[r²SCAN] amorphous indium gallium zinc oxide with an atomic ratio of In:Ga:Zn = 1:2:1, H atom (of a hydroxyl; nearest O at 1.000 and 1.65 Å; its O has Ga at 1.88 Å (which has 4 O), In at 2.21 Å (6 O)) at interstitial H (charge +1; as a hydroxyl; nearest metals Ga at 2.3 Å, In at 2.6 Å, Ga at 2.8 Å, Ga at 2.8 Å and Ga at 2.9 Å) (remark: such values missed their lab check, which had only other elements; a learned potential made the glass): ²H quadrupolar coupling constant (C_Q) = 0.195 MHz, electric field gradient asymmetry parameter = 0.09
[r²SCAN] amorphous gallium zinc oxide with an atomic Ga:Zn ratio of 1:1, H atom (neighbours Ga at 1.62 Å (which has 3 O), Zn at 1.94 Å (3 O); nearest O at 2.85 and 2.87 Å) at an O vacancy holding one H (charge +1; as H on metal; the missing O was bonded to 2 Ga and 1 Zn; nearest metals Ga at 1.8 Å, Zn at 2.1 Å, Ga at 2.8 Å, Zn at 2.9 Å and Ga at 3.2 Å) (remark: such values missed their lab check, which had only other elements; a learned potential made the glass): ²H quadrupolar coupling constant (C_Q) = 0.075 MHz, electric field gradient asymmetry parameter = 0.12
[LAK on r²SCAN geometries] amorphous In-Ga-Zn oxide (In:Ga:Zn = 1:4:1), H atom (neighbours Zn at 1.72 Å (which has 4 O), Ga at 1.78 Å (4 O); nearest O at 2.57 and 2.66 Å) at an O vacancy holding two H (charge +2; as one H on metal and a hydroxyl; the missing O was bonded to 1 In, 1 Ga and 1 Zn; nearest metals Ga at 2.1 Å, Zn at 2.2 Å, In at 2.7 Å, Ga at 2.8 Å and Zn at 3.1 Å) (remark: such values missed their lab check, which had only other elements; a learned potential made the glass): ²H quadrupolar coupling constant (C_Q) = 0.055 MHz, electric field gradient asymmetry parameter = 0.31
[r²SCAN] amorphous gallium zinc oxide with an atomic Ga:Zn ratio of 1:2, H atom (neighbours Zn at 1.53 Å (which has 3 O); nearest O at 2.81 and 2.86 Å) at an O vacancy holding two H (charge 0; as two H on metals; the missing O was bonded to 1 Ga and 3 Zn; nearest metals Ga at 1.8 Å, Zn at 2.1 Å, Zn at 2.2 Å, Zn at 3.1 Å and Zn at 3.2 Å) (remark: such values missed their lab check, which had only other elements; a learned potential made the glass; includes a lasting rearrangement of the glass): ²H quadrupolar coupling constant (C_Q) = 0.071 MHz, electric field gradient asymmetry parameter = 0.04
[HSE06 on r²SCAN geometries] amorphous InGaZnO4 (a-InGaZnO4), H atom (neighbours Zn at 1.58 Å (which has 3 O), Ga at 1.96 Å (3 O); nearest O at 2.41 and 2.70 Å) at an O vacancy holding one H (charge -1; as H on metal; the missing O was bonded to 2 Ga and 1 Zn; nearest metals Ga at 1.5 Å, Ga at 1.5 Å, Zn at 2.0 Å, Zn at 3.8 Å and In at 3.8 Å) (remark: such values missed their lab check, which had only other elements; a learned potential made the glass; metals trap two of the electrons, and in HSE06 such forms are almost never as stable as charge +1): ²H quadrupolar coupling constant (C_Q) = 0.058 MHz, electric field gradient asymmetry parameter = 0.37
[LAK on r²SCAN geometries] amorphous gallium zinc oxide with an atomic Ga:Zn ratio of 2:1, H atom (neighbours Ga at 1.58 Å (which has 3 O), Zn at 2.10 Å (4 O); nearest O at 2.49 and 2.60 Å) at interstitial H (charge -1; as H on metal; nearest metals Ga at 1.6 Å, Zn at 2.1 Å, Zn at 2.8 Å, Ga at 2.9 Å and Zn at 3.5 Å) (remark: such values missed their lab check, which had only other elements; a learned potential made the glass; usually not the lowest form at this charge; includes a lasting rearrangement of the glass): ²H quadrupolar coupling constant (C_Q) = 0.071 MHz, electric field gradient asymmetry parameter = 0.15
[HSE06 on r²SCAN geometries] amorphous Ga-Zn oxide (Ga:Zn = 5:1), H atom (of a hydroxyl; nearest O at 0.974 and 1.92 Å; its O has Ga at 1.99 Å (which has 5 O), Zn at 2.09 Å (5 O)) at interstitial H (charge -1; as a hydroxyl; nearest metals Ga at 2.5 Å, Ga at 2.5 Å, Ga at 2.5 Å, Zn at 2.6 Å and Ga at 3.2 Å) (remark: such values missed their lab check, which had only other elements; a learned potential made the glass; metals trap two of the electrons): ²H quadrupolar coupling constant (C_Q) = 0.267 MHz, electric field gradient asymmetry parameter = 0.02
[LAK on r²SCAN geometries] amorphous indium gallium zinc oxide with an atomic ratio of In:Ga:Zn = 3:1:1, H atom (neighbours Zn at 1.72 Å (which has 4 O), In at 1.76 Å (4 O); nearest O at 2.22 and 2.64 Å) at interstitial H (charge -1; as H on metal; nearest metals Zn at 1.7 Å, In at 1.8 Å, Zn at 2.8 Å, Ga at 3.1 Å and In at 3.2 Å) (remark: such values missed their lab check, which had only other elements; a learned potential made the glass; usually not the lowest form at this charge): ²H quadrupolar coupling constant (C_Q) = 0.070 MHz, electric field gradient asymmetry parameter = 0.32
[LAK on r²SCAN geometries] amorphous indium gallium zinc oxide with an atomic ratio of In:Ga:Zn = 2:1:3, H atom (neighbours Zn at 1.65 Å (which has 4 O), Zn at 1.68 Å (3 O); nearest O at 2.50 and 2.60 Å) at an O vacancy holding one H (charge -1; as H on metal; the missing O was bonded to 1 In and 3 Zn; nearest metals In at 1.6 Å, Zn at 2.0 Å, Zn at 2.0 Å, Zn at 2.2 Å and Zn at 3.1 Å) (remark: such values missed their lab check, which had only other elements; a learned potential made the glass; it may ionize in a larger cell; metals trap two of the electrons, and in HSE06 such forms are almost never as stable as charge +1; the sign means little, as η is near 1): ²H quadrupolar coupling constant (C_Q) = 0.046 MHz, electric field gradient asymmetry parameter = 0.97
[r²SCAN] amorphous indium zinc oxide with an atomic In:Zn ratio of 1:1, H atom (neighbours In at 1.83 Å (which has 5 O), In at 2.07 Å (5 O), In at 2.29 Å (4 O); nearest O at 2.50 and 2.61 Å; H at 2.20 Å) at an O vacancy holding two H (charge 0; as two H on metals; the missing O was bonded to 3 In and 1 Zn; nearest metals Zn at 1.9 Å, In at 2.1 Å, In at 2.2 Å, In at 2.8 Å and In at 3.0 Å) (remark: such values missed their lab check, which had only other elements; a learned potential made the glass): ²H quadrupolar coupling constant (C_Q) = 0.043 MHz, electric field gradient asymmetry parameter = 0.73
[r²SCAN] amorphous indium zinc oxide with an atomic In:Zn ratio of 5:1, H atom (neighbours In at 1.75 Å (which has 4 O), In at 2.21 Å (4 O); nearest O at 2.79 and 2.85 Å) at an O vacancy holding one H (charge -1; as H on metal; the missing O was bonded to 4 In; nearest metals In at 1.9 Å, In at 2.0 Å, In at 2.3 Å, In at 2.9 Å and Zn at 3.7 Å) (remark: such values missed their lab check, which had only other elements; a learned potential made the glass; it may ionize in a larger cell; metals trap two of the electrons, and in HSE06 such forms are almost never as stable as charge +1): ²H quadrupolar coupling constant (C_Q) = 0.053 MHz, electric field gradient asymmetry parameter = 0.29
[r²SCAN] amorphous indium gallium zinc oxide with an atomic ratio of In:Ga:Zn = 1:1:4, H atom (neighbours Zn at 1.62 Å (which has 3 O), Zn at 1.69 Å (4 O); nearest O at 2.72 and 2.80 Å) at an O vacancy holding one H (charge -1; as H on metal; the missing O was bonded to 1 Ga and 2 Zn; nearest metals Ga at 1.6 Å, Zn at 1.7 Å, Zn at 2.3 Å, Zn at 3.1 Å and Zn at 3.2 Å) (remark: such values missed their lab check, which had only other elements; a learned potential made the glass; metals trap two of the electrons, and in HSE06 such forms are almost never as stable as charge +1): ²H quadrupolar coupling constant (C_Q) = 0.079 MHz, electric field gradient asymmetry parameter = 0.28
[LAK on r²SCAN geometries] amorphous indium gallium zinc oxide with an atomic ratio of In:Ga:Zn = 2:3:1, H atom (neighbours Ga at 1.53 Å (which has 3 O), Ga at 2.10 Å (5 O); nearest O at 2.30 and 2.45 Å) at an O vacancy with one H 3.9 Å away (charge -1; as H on metal; the missing O was bonded to 1 In, 2 Ga and 1 Zn; the metals nearest to the vacant site are Zn at 1.5 Å, Ga at 1.8 Å, Ga at 2.1 Å, Zn at 2.6 Å and In at 3.6 Å) (remark: such values missed their lab check, which had only other elements; a learned potential made the glass; metals trap two of the electrons, and in HSE06 such forms are almost never as stable as charge +1): ²H quadrupolar coupling constant (C_Q) = 0.093 MHz, electric field gradient asymmetry parameter = 0.23
[LAK on r²SCAN geometries] amorphous indium zinc oxide with an atomic In:Zn ratio of 2:1, H atom (neighbours In at 1.99 Å (which has 5 O), In at 2.06 Å (5 O); nearest O at 2.58 and 2.63 Å) at interstitial H (charge -1; as H on metal; nearest metals In at 2.0 Å, In at 2.1 Å, In at 2.8 Å, In at 3.0 Å and Zn at 3.0 Å) (remark: such values missed their lab check, which had only other elements; a learned potential made the glass; usually not the lowest form at this charge; includes a lasting rearrangement of the glass): ²H quadrupolar coupling constant (C_Q) = 0.046 MHz, electric field gradient asymmetry parameter = 0.08
[LAK on r²SCAN geometries] amorphous indium gallium zinc oxide with an atomic ratio of In:Ga:Zn = 2:1:1, H atom (neighbours Ga at 1.79 Å (which has 4 O), Zn at 1.99 Å (3 O), In at 2.07 Å (4 O); nearest O at 2.47 and 2.56 Å; H at 2.28 Å) at an O vacancy holding two H (charge +2; as one H on metal and a hydroxyl; the missing O was bonded to 1 In, 2 Ga and 1 Zn; nearest metals Ga at 1.7 Å, Zn at 2.0 Å, In at 2.2 Å, Ga at 2.9 Å and In at 3.8 Å) (remark: such values missed their lab check, which had only other elements; a learned potential made the glass): ²H quadrupolar coupling constant (C_Q) = -0.028 MHz, electric field gradient asymmetry parameter = 0.27
[r²SCAN] amorphous indium gallium zinc oxide with an atomic ratio of In:Ga:Zn = 1:1:2, H atom (of a hydroxyl; nearest O at 1.015 and 1.60 Å; its O has Ga at 1.85 Å (which has 4 O), Zn at 2.20 Å (4 O), In at 2.22 Å (5 O)) at interstitial H (charge +1; as a hydroxyl; nearest metals Ga at 2.5 Å, In at 2.7 Å, Zn at 2.7 Å, Zn at 2.7 Å and Zn at 2.9 Å) (remark: such values missed their lab check, which had only other elements; a learned potential made the glass): ²H quadrupolar coupling constant (C_Q) = 0.162 MHz, electric field gradient asymmetry parameter = 0.05
[HSE06 on r²SCAN geometries] amorphous indium gallium oxide with an atomic In:Ga ratio of 1:5, H atom (of a hydroxyl; nearest O at 0.967 and 2.29 Å; its O has Ga at 1.99 Å (which has 5 O), Ga at 2.18 Å (6 O), In at 2.25 Å (6 O)) at interstitial H (charge -1; as a hydroxyl; nearest metals Ga at 2.4 Å, Ga at 2.7 Å, In at 2.7 Å, Ga at 2.8 Å and In at 3.2 Å) (remark: such values missed their lab check, which had only other elements; a learned potential made the glass; it may ionize in a larger cell; metals trap two of the electrons, and in HSE06 such forms are almost never as stable as charge +1): ²H quadrupolar coupling constant (C_Q) = 0.301 MHz, electric field gradient asymmetry parameter = 0.03
[HSE06 on r²SCAN geometries] amorphous indium gallium oxide with an atomic In:Ga ratio of 1:2, H atom (neighbours Ga at 1.53 Å (which has 3 O); nearest O at 2.43 and 2.58 Å) at an O vacancy holding two H (charge 0; as two H on metals; the missing O was bonded to 2 Ga; nearest metals Ga at 1.7 Å, Ga at 1.9 Å, Ga at 2.6 Å, In at 3.4 Å and In at 3.5 Å) (remark: such values missed their lab check, which had only other elements; a learned potential made the glass; includes a lasting rearrangement of the glass): ²H quadrupolar coupling constant (C_Q) = 0.086 MHz, electric field gradient asymmetry parameter = 0.12